Task: estimate the r²SCAN result for IrTi (P4/mmm, No. 123).
Answer: ΔEf -0.9 eV per atom

Q: What does r2SCAN+rVV10 give for C20H13ClS (P-1, No. 2)?
A: The ΔEf is 0.0 eV per atom.

Task: estimate the r²SCAN result for Cu4PdSb (F-43m, No. 216).
Answer: ΔEf 0.0 eV per atom

Task: estimate the r²SCAN result for PuPa2Ce3N6 (C2/m, No. 12).
Answer: ΔEf -1.8 eV per atom

Task: estimate the r²SCAN result for Sr6N3ClF2 (P-3m1, No. 164).
Answer: ΔEf -1.9 eV per atom

Task: estimate the r²SCAN result for ReRaF6 (R-3m, No. 166).
Answer: ΔEf -3.1 eV per atom

Task: estimate the r²SCAN result for YFeRuB2 (I-4m2).
Answer: ΔEf -0.4 eV per atom

Q: What does r²SCAN give for CaAu6Ga4 (P-6)?
A: The ΔEf is -0.3 eV per atom.

Q: What does r²SCAN give for CuRh3Ni4 (I4/mmm, No. 139)?
A: The ΔEf is 0.0 eV per atom.

Q: What does r2SCAN+U give for FeCaO2Br (C2/m, No. 12)?
A: The ΔEf is -2.2 eV per atom.

Q: What does r²SCAN give for FeNdSi (P4/nmm, No. 129)?
A: The ΔEf is -0.5 eV per atom.

Task: estimate the r²SCAN result for Th2CoB10 (Pbam).
Answer: ΔEf -0.6 eV per atom

Task: estimate the r²SCAN result for PdRh2Sb (I4/mmm, No. 139).
Answer: ΔEf -0.3 eV per atom

Task: estimate the r2SCAN+rVV10 result for Rb6TeI2Br2 (C2/m, No. 12).
Answer: ΔEf -1.6 eV per atom

Q: What does r²SCAN give for Ag4La2Ca3 (P-3m1, No. 164)?
A: The ΔEf is -0.2 eV per atom.

Q: What does r2SCAN+rVV10 give for NiRb2S2 (Immm, No. 71)?
A: The ΔEf is -1.0 eV per atom.

Q: What does r²SCAN give for AuPt3Y2Ge4 (P-4m2, No. 115)?
A: The ΔEf is -0.8 eV per atom.

Task: estimate the r2SCAN+rVV10 result for PbK6I8 (Fm-3m, No. 225).
Answer: ΔEf -1.5 eV per atom

Q: What does r2SCAN+U give for CrPdLiO4 (Imma, No. 74)?
A: The ΔEf is -1.7 eV per atom.

Q: What does r²SCAN give for In2TlMg3La3 (P-62m, No. 189)?
A: The ΔEf is -0.5 eV per atom.

Q: What does r²SCAN give for ScYO2S (P2_1/m, No. 11)?
A: The ΔEf is -3.4 eV per atom.

Task: estimate the r²SCAN result for DyReB4 (Pbam).
Answer: ΔEf -0.7 eV per atom

Task: estimate the r²SCAN result for CoTi2S4 (Fd-3m).
Answer: ΔEf -1.3 eV per atom

Q: What does r²SCAN give for CrBaCsH6 (P3m1, No. 156)?
A: The ΔEf is -0.4 eV per atom.

Task: estimate the r²SCAN result for Zr4GeC2Sb (P-6m2).
Answer: ΔEf -0.9 eV per atom

Q: What does r2SCAN+rVV10 give for GdSbTe3 (R3m)?
A: The ΔEf is -0.9 eV per atom.

Task: estimate the r²SCAN result for Cu5Pd4 (I4/mmm, No. 139).
Answer: ΔEf -0.1 eV per atom

Q: What does r²SCAN give for ZnRh2Zr3 (P4/mmm, No. 123)?
A: The ΔEf is -0.6 eV per atom.

Task: estimate the r²SCAN result for ZnIrRh4 (Pmmm, No. 47).
Answer: ΔEf -0.1 eV per atom

Q: What does r²SCAN give for Rh4TiCa2As3 (P-4m2, No. 115)?
A: The ΔEf is -0.9 eV per atom.

Task: estimate the r²SCAN result for NiMoB (P2_1/m, No. 11).
Answer: ΔEf -0.4 eV per atom

Task: estimate the r2SCAN+rVV10 result for C13H19N3O2 (P2_1, No. 4).
Answer: ΔEf -0.1 eV per atom